Computed values

An O atom (bonded to 2 In, 1 Ga and 1 Zn; 3.05 Å from the defect) at an O vacancy (charge 0; the missing O was bonded to 2 In and 1 Zn; nearest metals Zn at 1.6 Å, In at 1.9 Å, In at 1.9 Å, Ga at 3.3 Å and Zn at 3.6 Å) in amorphous InGaZnO4 (cooled at 3 K/ps) was studied in HSE06 on r2SCAN geometries (remark: such values missed their lab check; a learned potential made the glass), where its quadrupole coupling C_Q of ¹⁷O equals 2.84 MHz.